Ga7AlSb8 (F-43m), (110) surface, ending in Ga4Sb4 over Ga3AlSb4, from the bulk band edges | r2SCAN+rVV10 | electron affinity χ: 4.14 eV
orthorhombic calcium metatantalate | r2SCAN meta-GGA | formation energy relative to the convex hull: 0.0 meV atom⁻¹ | atomisation energy per atom: 7.18 eV atom⁻¹ | crystallographic density D_x: 7.41 g/cc | formation enthalpy with spin-orbit coupling: -3.287 eV atom⁻¹
As4 Be1 Cd1 Sn2 (I-4), nickel dopant on a tin site (Ni_{Sn}), 2d position, fractional coordinates 0, 0.5, 0.75 | r2SCAN+rVV10 with HSE06 band edges | 300 K emission peak width (FWHM) for capture of a CBM electron by the 0 charge state: 0.21 eV
Ca1 O8 Zn7 (10-10) (P3m1), terminated by Zn2O over O, from the bulk band edges | HSE06 hybrid DFT | electron affinity χ: 4.52 eV